DFT results

With rVV10, we obtain for a 2D sheet of CdSn2O2Br2 in C2/m (1 layer) a calculated Eg^dir of 2.454 eV.
With HSE06, we obtain for the (11-20) surface of BaCaAs2 in P-6m2 (11.8 Å film) a calculated Eg^dir of 0.516 eV.
With LDA, we obtain for the (11-20) surface of Ga2AlB2As5 in R3m (3.7 Å film) a calculated Eg^dir of 1.521 eV.
Calculations on the (010) surface of SrSbO2Cl in P21/m (4.2 Å film) with r2SCAN yield a calculated Eg^dir of 3.182 eV.
With HSE06, we obtain for CdSn3Se4 in R-3m a calculated Eg^dir of 0.146 eV.
Calculations on SrWO4 in Cmc21 with HSE06 yield a calculated Eg^dir of 3.895 eV.
Calculations on the (11-20) surface of Ac2S2Te in P-3m1 (9.7 Å film) with HSE06 yield a calculated Eg^dir of 2.847 eV.
With HSE06, we obtain for the (11-20) surface of CsPbTlBr6 in P312 (11.3 Å film) a calculated Eg^dir of 2.586 eV.